First-principles data

EAM (force field) run on trigonal NiCuAl4 (P3m1) (remark: doubtful: it relaxed to a cell whose proportions differ from the given one's by over 8%; without LO-TO splitting) finished: highest-frequency Γ mode without LO–TO splitting = 296 cm^-1
HSE06+D3(BJ) run on monoclinic SnPt3S3Se5 (Pm), biaxially strained by +1% in the (001) plane finished: calculated lowest direct bandgap = 1.219 eV
HSE06 run on rhombohedral Ga7As6Sb (R3m), +3% equibiaxial strain in (0001), other strain components zero finished: calculated band gap = 0.2 eV
HSE06 run on orthorhombic WSn2 (Fddd) finished: calculated band gap = 0.0 eV
PET-OMAD-S (machine-learned potential) run on Ga5PAs3Sb (Imm2) finished: bulk modulus B0 = 63 GPa
r2SCAN run on Ti6CrSb2 (Amm2), -2% uniaxial strain along [001] finished: average DOS within approximately ±0.2 eV of the Fermi level = 0.904 states/eV per atom
rev-vdW-DF2 run on 2H-NbS2, +2.25% equibiaxial strain in (0001), other strain components zero finished: average DOS within approximately ±0.2 eV of the Fermi level = 0.991 states/eV per atom, strain energy = 13.16 meV/atom, direction-averaged in-plane stress σip (positive for tension) = 5.008 GPa
HSE12s run on C6H12N3OP (R3m), at 8 GPa finished: effective mass of electrons = 0.87 m_e